[a mean-field microkinetic model on RPBE//rev-vdW-DF2 (worse than guessing on published processes)] ruthenium deposition on the (0001) face of ruthenium by thermal ALD with (η5-C5H5)Ru(CO)2(CH3), O3 and H2 dosed in that order, doses: 10 Pa for 2 s then 100 Pa for 10 s then 100 Pa for 10 s, with 5 s purges (remark: this model missed its lab check; the model has no sink for the precursor's carbon, so any that stays limits growth; no growth of Ru, with solid RuO2 favoured; that may be false, as this functional puts deposition too far uphill): net GPC (Ru, 100 °C) = 0.00 atoms/nm²